Calculated properties

Within r²SCAN, Cs<sub>2</sub>ScBiTe<sub>4</sub> (No. 10) is found to have a frequency of the highest optical mode at Γ in the computed cell of 195.7 cm^-1. Within AM05, Ag<sub>4</sub>CuAl<sub>5</sub> (No. 123) (on the lattice of Ru4CuAl5) is found to have a mean density of states in a window of roughly ±0.2 eV centred on E<sub>F</sub> of 0.295 states/eV per atom. AsSeI (No. 11) was studied in DFT-LDA, where its G<sub>Hill</sub> equals 10.95 GPa, its Young's modulus E in the Hill approximation equals 28.44 GPa and its Hill-averaged Poisson ratio equals 0.299. ZrSn2Se6 (C2/m) (on the lattice of ZrSn2S6) was studied in r²SCAN+D3(BJ) (remark: doubtful: the gap is so narrow that the bands may be crossed or inverted), where its calculated E<sub>g</sub> (direct) equals 0.754 eV. ordered Sn<sub>0.6</sub>Si<sub>0.4</sub> (No. 141) was studied in HISS, where its wavenumber of the lowest-lying optical phonon at the Brillouin zone centre (negative if imaginary) equals 45.97 cm^-1. Within BLYP, Ni<sub>2</sub>GaSb (No. 187) is found to have a ΔE<sub>f</sub> of -0.21 eV/atom. Within SevenNet-0 (machine-learned potential), YSc<sub>2</sub>Al<sub>2</sub>N<sub>5</sub> (No. 139) is found to have a ΔE<sub>f</sub> of -1.41 eV/atom. Within DFT-LDA, Sn3SeTe2 (C2/c) (remark: doubtful: it includes the strain energy of another functional's geometry) is found to have a ΔE<sub>f</sub> of -0.26 eV/atom. Within HSE, MgMnPd<sub>4</sub>Au<sub>2</sub>N<sub>2</sub> (No. 139) (remark: not the ground state) is found to have a net magnetization of 0.40 μ_B/atom. Within GGA-PBEsol, Cd<sub>2</sub>PCl<sub>2</sub> (No. 12) is found to have a calculated bandgap of 1.91 eV. KLaPbF<sub>6</sub> (No. 143) was studied in GGA-PBEsol (remark: without LO-TO splitting), where its highest Γ-point phonon frequency equals 393 cm^-1. Within DFT-LDA, Sc2S (P4/nmm) is found to have a mean density of states in a window of roughly ±0.2 eV centred on E<sub>F</sub> of 0.849 states/eV per atom.